DFT results

Task: estimate the rVV10 result for trigonal Sn₂TiS₃Se₃ (space group P3m1, no. 156).
Answer: lowest zone-center optical phonon frequency (negative if imaginary) -61.65 cm^-1